Calculated properties

Zn2InAlO5 in P63/mmc, +2% biaxial strain in the (0001) plane, other dimensions held by r²SCAN => strain energy per atom 10.60 meV per atom, mean in-plane normal stress in the tension-positive convention 7.141 GPa
fluorite TiO2 by PBEsol (remark: doubtful: it includes the strain energy of another functional's geometry) => E_form -2.89 eV atom⁻¹ [experiment: TiO2 (rutile, P42/mnm): formation enthalpy -945 kJ/mol (298.15 K)]
ZrSSe, isolated sheet by PET-OMat-S (machine-learned potential) (remark: without LO-TO splitting) => top zone-centre optical mode 313 cm-1
Na5Cl3Br2 in Immm, using the Ag5Cl3Br2 cell parameters by PBEsol => harmonic mean of the directional hole effective masses 1.144 mₑ